Simulation summary

- Ba2In5Al3 [P-4m2], at 1.5 GPa: r2SCAN cell volume per atom 26.7 Å³/atom